With N12, we obtain for AgCaSi2Zn (#119) a density of electronic states g(E) within roughly 0.2 eV on either side of the Fermi level of 0.190 states/eV per atom.

Calculations on InLa5 (#123) with PBEsol+SOC yield a density of electronic states g(E) within roughly 0.2 eV on either side of the Fermi level of 1.386 states/eV per atom.